Simulation summary

compound	space group	functional	R at λ = 450 nm [%]	R at λ = 550 nm [%]	R at λ = 633 nm [%]	R at λ = 650 nm [%]
orthorhombic MgRh6Zn5	No. 71	DFT-r2SCAN	50	45	45	48
orthorhombic Ti2C	No. 62	DFT-r2SCAN	42	39	42	43